Calculated properties

V₂MgO₄ (No. 141), substitutional Nb impurity at the vanadium site (Nb_V), 1 in 8
functional: r²SCAN
remark: doubtful: the reference from which the result counts may be unsound
energy of substitution: 0.0 eV

beta-molybdenum diboride (No. 166), substitutional S impurity at the B site (S_B) (site 2 of 2), 1 in 16
functional: GGA-PBEsol
energy of substitution: 5.6 eV

NiTiC (No. 189), substitutional Si impurity at the C site (Si_C) (next to 3 Ni and 6 Ti), 1 in 9
functional: PET-OMat-S (machine-learned potential)
energy of substitution: 0.0 eV

Co₄ZrMg (No. 216), substitutional Sn impurity at the Mg site (Sn_Mg), 1 in 4
functional: r²SCAN
energy of substitution: -0.1 eV